Simulation summary

isolated slab of 10 cation layers cut parallel to the (010) plane of β-Ga<sub>2</sub>O<sub>3</sub> (space group C2/m), planes indexed in a 12.2 Å × 3.0 Å × 5.8 Å cell, peroxide-type O adatom coverage of 3 per 69 Å² cell on each face; r²SCAN+rVV10 (remark: not checked against measurements); tensile surface stress along the 5.81 Å in-plane lattice vector (compression negative): 2.32 N/m; surface stress τ transverse to the 5.81 Å unit-cell edge (τ > 0 tensile): -0.64 N/m; shear surface stress abs(f<sub>12</sub>) (axis 1 along the 5.81 Å lattice vector): 0.21 N/m